First-principles data

At the rev-vdW-DF2 level, the saddle-point configuration for an inward B hop at the (Ni,Si)-terminated NiSi(010) surface (b < a < c, B at 1.7 atoms/nm², between the surface minimum and the lowest minimum down to 2.15 Å) shows a maximal displacement magnitude among host atoms of 1.34 Å and a host-lattice distortion energy E_dist of 1.98 eV.